Crystal, System, Theory, Remark, Minimum log10 ratio of the uptake rate on Mo(110) to that on ZrO2 at 550 °C, "Upper bound on log10 of the uptake-rate ratio, Mo(110) to ZrO2, at 550 °C"
"bare Mo(110) versus hydroxylated monoclinic ZrO2(-111), with 4.5 bridging OH per nm²", "initial uptake of MoCl5 after the inhibitor pyridine (100 Pa; a full layer wherever it stays), precursor at 10 Pa", transition-state theory on r²SCAN+rVV10 (no better than guessing on published processes), "this method missed its lab check on sticking probabilities; first steps on ideal surfaces, not a film's selectivity; the limits are for a further step that takes 1 s or no time; this approach missed its lab check on selectivity; uptake on Mo(110) may be too high; uptake on ZrO2 may be too high", -4.7, 0.0